Calculations on the Mössbauer signal from 119Sn nuclei in AuBa2Pt3Sn4 (P-4m2) with DFT-r2SCAN yield a mean isomer shift δ with respect to CaSnO3 or SnO2 of 1.85 mm/s.